DFT results

According to r2SCAN+rVV10, Mg3TeSe2 in Cc has a density of 3.51 g/cm³, an energy above competing phases of 27 meV/atom and a cohesive energy of 3.52 eV/atom.

According to r2SCAN+rVV10, Al2TeS2 in I41md has a density of 3.24 g/cm³, an energy above competing phases of -7 meV/atom and a cohesive energy of 4.24 eV/atom.

According to r²SCAN, Ti5Sn3 in P63/mcm has a density of 6.51 g/cm³, an energy above competing phases of -1 meV/atom, a cohesive energy of 4.54 eV/atom and a states at Fermi level of 0.67 per eV per atom.

According to r²SCAN, Cu2AlBS4 in I-4 has a density of 3.76 g/cm³ and an energy above competing phases of 11 meV/atom.